Computed values

Crystal & Symmetry & Functional & Remark & Energy of formation [eV per atom] \\
\hline
V2HfO4 & I4_1/amd & DFT-HSE06 & - & -2.93 \\
V4CN3 & Cmm2 & DFT-PBEsol & - & -1.08 \\
Rh2NbTa5 & P-4m2 & DFT-r2SCAN & - & -0.35 \\
Al3Cu2Ru & P-3m1 & PET-MAD-S 1.6 (machine-learned potential) & - & -0.46 \\
GaAuS2 & P4_2/m & MACE-MPA-0 (machine-learned potential) & - & -0.44 \\
Zr4Ta4CuAu3 & I4mm & DFT-r2SCAN & - & -0.27 \\
Na4PdPtH4 & Cmmm & mBEEF & - & -0.35 \\
PdKRbCl4 & Pmmm & DFT-HSE06 & - & -1.56 \\
TaIrPtNi & Pmmm & DFT-r2SCAN & - & -0.59 \\
Pd2TiMg & Fm-3m & DFT-PBEsol & - & -0.60 \\
Cd2MgBa3O6 & C2 & DFT-r2SCAN & - & -2.26 \\
In4Se3S & Cm & rVV10 & - & -0.51 \\
MgCaSrPSb & Cmc2_1 & DFT (LDA) & - & -1.05 \\
PtSSe & C2/m & RPA@r2SCAN & - & -0.43 \\
Zn4Mg2SSe2Te3 & Pm & MACE-MPA-0 (machine-learned potential) & - & -0.74 \\
CaPdAuZn & R3m & DFT-r2SCAN & - & -0.62 \\
barium triselenide (BaSe3) & Pc & DFT-HSE06 & doubtful: it relaxed to a cell whose proportions differ from the given one's by over 8% & -1.16 \\
InAl2P2As & P3m1 & DFT-r2SCAN & - & -0.57 \\
TiZr5O6 & P-6 & DFT (LDA) & doubtful: it includes the strain energy of another functional's geometry & -3.10 \\
MoWC2 & P-6 & r2SCAN+SOC & - & 0.07 \\
LiK2BiI6 & R3 & PET-MAD-S 1.6 (machine-learned potential) & - & -1.31 \\
Ti4PbO9 & C2 & DFT-PBEsol & - & -2.81 \\
Al5Si & Cmmm & DFT-PBEsol & - & 0.04 \\
In2B2As3Sb & Cm & DFT (LDA) & doubtful: it includes the strain energy of another functional's geometry & 0.20 \\
NbRhCo3Ni & R3m & DFT-r2SCAN & - & -0.18 \\
Zn3BeO4 & I-42m & DFT-PBEsol & - & -1.77 \\
InZr2N & R3m & mBEEF & - & -1.17 \\
TiLu2O5 & C2/c & DFT-r2SCAN & - & -3.64 \\
PbMgCs2Te4 & I-42m & DFT-HSE06 & - & -0.81 \\
Ti3ZrO2S2 & P3m1 & DFT-r2SCAN & - & -1.99 \\
InAg2Sr & F-43m & DFT-HSE06 & - & -0.11 \\
SnCoMg2 & P6_3/mmc & DFT-r2SCAN & - & -0.04 \\